DFT results

At the r2SCAN level, a neutral V_Zn center (next to 4 Cu, 2 Rh and 6 Zn) in RhCu2Zn5 intermetallic [C2/m] (32-atom simulation cell) shows an avg. 1NN radial relaxation around the defect (+ outward, − inward) of -0.042 angstrom and a displacement d_max of the most displaced host atom of 0.163 angstrom. According to r2SCAN, a neutral Zn-on-Hg antisite (site 1 of 2) in MgHg2Zn2Te5 [Cm] (30-atom cell) has an avg. 1NN radial relaxation around the defect (+ outward, − inward) of -0.150 angstrom and a displacement d_max of the most displaced host atom of 0.166 angstrom. At the r2SCAN level, a neutral Cu_Si center in calcium copper silicide (CaCu6Si2) [P4/mmm] (36-atom simulation cell) shows an avg. 1NN radial relaxation around the defect (+ outward, − inward) of 0.011 angstrom and a displacement d_max of the most displaced host atom of 0.075 angstrom. At the r2SCAN level, a neutral Vac_V center in V2W intermetallic [I4/mmm] (27-atom simulation cell) shows an avg. 1NN radial relaxation around the defect (+ outward, − inward) of -0.083 angstrom and a displacement d_max of the most displaced host atom of 0.086 angstrom. At the r2SCAN level, a neutral V_Fr center in francium copper sulfide (FrCu3S2) [P-3m1] (36-atom simulation cell) shows an avg. 1NN radial relaxation around the defect (+ outward, − inward) of 0.013 angstrom and a displacement d_max of the most displaced host atom of 0.024 angstrom. According to HSE06, a neutral Zn_Mn center in manganese zinc fluoride (MnZnF4) [Pnc2] (24-atom simulation cell) (remark: not the ground state) has an avg. 1NN radial relaxation around the defect (+ outward, − inward) of -0.058 angstrom and a displacement d_max of the most displaced host atom of 0.082 angstrom. At the r2SCAN level, a neutral Y_In center (next to 6 Rh) in Y2Rh3PdIn2 intermetallic [P3m1] (32-atom simulation cell) shows an avg. 1NN radial relaxation around the defect (+ outward, − inward) of 0.031 angstrom and a displacement d_max of the most displaced host atom of 0.159 angstrom. According to PBEsol, a neutral Mg_Mn center in magnesium manganese nitride (Mg3MnN3) [P3] (42-atom simulation cell) has an avg. 1NN radial relaxation around the defect (+ outward, − inward) of 0.229 angstrom and a displacement d_max of the most displaced host atom of 0.229 angstrom. At the r2SCAN level, a neutral Sc_In center (site 2 of 2) in scandium indium aluminum nitride (Sc5In2AlN8) [P2/m] (32-atom simulation cell) shows an avg. 1NN radial relaxation around the defect (+ outward, − inward) of -0.038 angstrom and a displacement d_max of the most displaced host atom of 0.046 angstrom. According to r2SCAN, a neutral V_C center (site 1 of 2) in Ti5C4O [R-3m] (40-atom simulation cell) has an avg. 1NN radial relaxation around the defect (+ outward, − inward) of 0.073 angstrom and a displacement d_max of the most displaced host atom of 0.091 angstrom. At the r2SCAN level, a neutral V_Li center in Li4Ca3Si2N6 [C2/m] (30-atom simulation cell) shows an avg. 1NN radial relaxation around the defect (+ outward, − inward) of -0.016 angstrom and a displacement d_max of the most displaced host atom of 0.484 angstrom. According to r2SCAN, a neutral V_Li center in Li2RhO2F [P-3m1] (54-atom simulation cell) has an avg. 1NN radial relaxation around the defect (+ outward, − inward) of 0.111 angstrom and a displacement d_max of the most displaced host atom of 0.155 angstrom. According to r2SCAN, a neutral V_Se center (next to 3 Ba and 3 La) in barium lanthanum selenide (BaLa2Se3) [P-3m1] (24-atom simulation cell) has an avg. 1NN radial relaxation around the defect (+ outward, − inward) of 0.015 angstrom and a displacement d_max of the most displaced host atom of 0.042 angstrom. According to r2SCAN, a neutral V_Pd center in Ca2Pt3PdAl4 intermetallic [P-4m2] (40-atom simulation cell) has an avg. 1NN radial relaxation around the defect (+ outward, − inward) of -0.219 angstrom and a displacement d_max of the most displaced host atom of 0.235 angstrom. At the r2SCAN+D3(BJ) level, a neutral Pt vacancy in HfPtS4 [P-3m1] (24-atom cell) shows an avg. 1NN radial relaxation around the defect (+ outward, − inward) of -0.155 angstrom and a displacement d_max of the most displaced host atom of 0.844 angstrom. At the HSE06 level, a neutral V_Zr center in scandium lead zirconium oxide (Sc2PbZrO6) [Pmn21] (40-atom simulation cell) shows an avg. 1NN radial relaxation around the defect (+ outward, − inward) of 0.517 angstrom and a displacement d_max of the most displaced host atom of 0.915 angstrom.